- amorphous InGaZnO4 (cooled at 270 K/ps), O atom (bonded to 2 In and 1 Ga at 1.86 to 2.14 Å), defect-free, quenched sample 7: HSE06 on r2SCAN geometries (remark: such values missed their lab check; a learned potential made the glass) quadrupole coupling C_Q of ¹⁷O 5.43 MHz